wurtzite GaN, Ca(Ga) center, charge +1, spin 1, about Cs symmetry, nucleus: N with 3 Ga at 1.96 to 1.98 Å and 1 Ca at 2.26 Å, with the most spin, mean of 2 alike
functional: hybrid DFT (HSE06)
¹⁴N isotropic hyperfine coupling constant: 13.4 MHz
nitrogen-14 anisotropic hyperfine parameter (A∥ − a)/2: 17.6 MHz
e²Qq/h (¹⁴N): 3.94 MHz
EFG asymmetry parameter η: 0.02
∫(ρ↑ − ρ↓) dV over the atom's Voronoi cell: 0.746 electrons
atomic s spin population ρ_s (PAW sphere): 0.019 electrons

c-BN, H(i)-v(B), charge +1, spin 3/2, about C3v symmetry, nucleus: N with 1 H at 1.03 Å and 3 B at 1.56 Å, 2.78 Å from the atom with the most spin
functional: r²SCAN on HSE06 geometries
remark: a state with opposed spins is lower; not HSE06's ground state; in a test radical the isotropic part was over 25% off the all-electron value
¹⁴N isotropic hyperfine coupling constant: 0.65 MHz
nitrogen-14 anisotropic hyperfine parameter (A∥ − a)/2: 1.16 MHz